Simulation summary

In4PAs3 in Pmn21 by r²SCAN => formation energy -0.4 eV/atom
V4AgGaC2 in P-6m2 by r²SCAN => formation energy -0.5 eV/atom